(010) Zr2Ru3PdSi3 surface in #38, film thickness 21.7 Å by r2SCAN => work function 3.73 eV
Ti3GaC in P4/mbm, (100) surface, 8.7 Å film by HISS => work function 2.58 eV
(001) TaRh2 surface in #141, film thickness 17.9 Å by r2SCAN+SOC => work function 4.80 eV
(110) YZrN2 surface in #123, film thickness 4.7 Å by PBEsol => work function 2.30 eV